| compound | case | method | remark | ΔH of reaction at 298 K [kJ/mol] |
|---|---|---|---|---|
| gas-phase reaction MoOCl4 + Si(OOH)(OSiH3)3 → MoO(OOSi(OSiH3)3)Cl3 + HCl | second reactant: a molecular model of a hydroperoxide; surface modeled: silica | PBE0-D3(BJ)//ωB97X-D3(BJ) | not checked against measurements; the new group bends back onto the metal, which a surface may not allow | -31.5 |